According to r²SCAN+rVV10, the etch step (*N)Si(OH)3 + H2O(g) → *NH + Si(OH)4(g) (H2O breaking the last Si-N back bond; once the site has reacted with 2 H2O) on a-Si3N4 (NH2 areal density = 4.3 nm⁻², NH areal density = 4.3 nm⁻²) (four-coordinate Si site, Si-O = 1.62/1.64/1.64 Å and Si-N = 1.75 Å in the initial state, 1.75 Å bond dissociates, 1.16 nm² periodic cell) (remark: its edge-sharing tetrahedra may be unusually reactive; one patch of a glass that a learned potential made; one site of one small amorphous model; the surface is metastable, as it has a lower form) has an E_HOMO − E_vac of the slab (after the step, any gaseous product desorbed) of -4.65 eV, an E_LUMO of the reacted slab (E_vac = 0, any gas product removed) of -0.78 eV and a change in outward dipole moment per cell after the reaction step and removal of any gaseous product, relative to the surface before the step of 0.43 e Å.
At the r²SCAN+rVV10 level, the reaction SnCl4(g) + H* → SnCl3* + HCl(g) (exchange with a surface group; the two bonds swap partners) at a surface Si atom on (111)-oriented Si surface capped with H atoms (simulation cell of area 1.15 nm²) (remark: its k-points omit Γ, so the gap may be too wide; other bonds change too) shows an energy of the slab's highest occupied state with respect to vacuum after reaction and desorption of any gaseous byproduct of -5.95 eV and an E_LUMO − E_vac of the slab after reaction, with any gaseous byproduct removed of -4.69 eV.